Computed values

formula  space group  case  method  principal ¹³C hyperfine value (smallest in size) [MHz]  principal ¹³C hyperfine value (middle in size) [MHz]  principal ¹³C hyperfine value (largest in size) [MHz]  core-polarization part of the isotropic ¹³C hyperfine coupling [MHz]
4H-SiC  P63mc  vanadium (V, which isn't a vacancy) on Si's site next to a vacancy of C, 4H polytype, charge +1, spin 1, on the hexagonal site of C and the hexagonal site of Si, about C3v symmetry, nucleus: C with 4 Si at 1.88 to 1.89 Å, 3.83 Å from the atom with the most spin, mean of 3 alike  HSE06  0.53  0.54  1.57  -0.01